hybrid DFT (HSE06) gives substitutional Ti on the Zr site paired with substitutional N on the O site in monoclinic ZrO2 (P21/c) (charge 0, spin 1/2, on the O site with 3 Zr at a mean 2.09 Å, about C1 symmetry, nucleus: Zr with 6 O at 2.05 to 2.25 Å and 1 N at 2.18 Å, 2.18 Å from the atom with the most spin) (remark: hardly checked against measurements for such a metal; this charge is never the stable one; the isotropic part is numerically unsure by about 3 MHz; the isotropic part lacks core polarization) a principal ⁹¹Zr hyperfine value (smallest in size) of 8.52 MHz, a principal ⁹¹Zr hyperfine value (middle in size) of 12.3 MHz and a principal ⁹¹Zr hyperfine value (largest in size) of 12.9 MHz.

hybrid DFT (HSE06) gives an O monovacancy paired with substitutional Sr on the Hf site in ordered Hf0.5Zr0.5O2 (Pc) (polar orthorhombic phase, Hf and Zr in alternate (001) planes, charge -1, spin 1/2, on the O site with 2 Hf and 1 Zr at a mean 2.11 Å, about C1 symmetry, nucleus: Zr with 7 O at 2.04 to 2.27 Å, 3.53 Å from the atom with the most spin) (remark: the isotropic part is numerically unsure by about 3 MHz; the isotropic part lacks core polarization) a principal ⁹¹Zr hyperfine value (smallest in size) of -13.7 MHz, a principal ⁹¹Zr hyperfine value (middle in size) of -14.8 MHz and a principal ⁹¹Zr hyperfine value (largest in size) of -16.3 MHz.

hybrid DFT (HSE06) predicts that an Al monovacancy paired with substitutional Zr on the Al site in wurtzite AlN (charge +1, spin 3/2, about Cs symmetry, nucleus: Zr with 5 N at 1.96 to 2.93 Å, part of the defect, 4.45 Å from the atom with the most spin) (remark: the ground state is unsure; the isotropic part is numerically unsure by about 3 MHz; the isotropic part lacks core polarization) has a principal ⁹¹Zr hyperfine value (smallest in size) of 0.80 MHz, a principal ⁹¹Zr hyperfine value (middle in size) of 1.58 MHz and a principal ⁹¹Zr hyperfine value (largest in size) of 1.78 MHz.